First-principles data

We ran HSE06 on Mg on Zr's site in monoclinic ZrO2 (space group P21/c) (charge -1, spin 1/2, about C1 symmetry, nucleus: O with 2 Zr at 1.97 to 2.09 Å and 1 Mg at 2.02 Å, 2.81 Å from the atom with the most spin) (remark: this charge is never the stable one) and found that its smallest-magnitude principal value of the ¹⁷O hyperfine tensor is -0.54 MHz, its intermediate-magnitude principal value of the ¹⁷O hyperfine tensor is -0.60 MHz, its principal component of A(¹⁷O) with the largest absolute value is -9.14 MHz and its core-polarization contribution to the ¹⁷O isotropic hyperfine coupling constant is 2.14 MHz.